Calculated properties

1. a shorted capacitor of polar (Pca21) Hf0.5Zr0.5O2 (001) between RuAl(110) electrodes, 8 cation planes thick, ordered alloy, CsCl-type RuAl strained to fit the film, abrupt single-domain model, polarization counted from cubic fluorite, with 1/2 O removed for each outermost cation at its top interface, polarized toward the top interface, at the interface that the polarization points toward: r2SCAN+rVV10 (remark: not checked against measurements; the film reconstructed here) number of contacts per unit area between film O and electrode Al atoms 1.3 per nm², minimum d(O–Al) across the interface (film O, electrode Al) 1.90 angstrom, average O(film)–Al(electrode) contact distance 1.90 angstrom, number of contacts per unit area between film O and electrode Ru atoms 2.5 per nm², minimum d(O–Ru) across the interface (film O, electrode Ru) 2.38 angstrom, average O(film)–Ru(electrode) contact distance 2.45 angstrom